Computed values

formula, space group, functional, result
Sc3ZrAl4, Pmma, DFT (r2SCAN), occupation n_3d per Sc atom 1.9; centroid of the occupied Sc 3d PDOS (EF = 0) -1.73 eV; occupation n_4d per Zr atom 3.3; centroid of the occupied Zr 4d PDOS (EF = 0) -1.77 eV; occupation n_3p per Al atom 2.4; centroid of the occupied Al 3p PDOS (EF = 0) -2.67 eV
Ga2IrSr, R-3m, DFT (r2SCAN), worst-axis ρ0λ 94.9 ×10⁻¹⁶ Ω m²
CaSiTeO6, P312, DFT (r2SCAN), Si–O nearest-neighbor distance 1.80 Å; Te–O nearest-neighbor distance 1.92 Å; Ca–O nearest-neighbor distance 2.38 Å
Ag4GeTe3, Cc, r²SCAN+rVV10, effective mass of electrons at an angle of 3° to the normal of the (100) plane 0.38 m_0; effective electron mass at 3° to the c direction 0.98 m_0; electron effective mass me* along the b direction 1.5 m_0